Simulation summary

## tetragonal MnNi9Ge2 in P4/mmm
r2SCAN results
resistivity times mean free path along worst axis: 16.9 ×10⁻¹⁶ Ω m²
spin polarisation of current: 52 %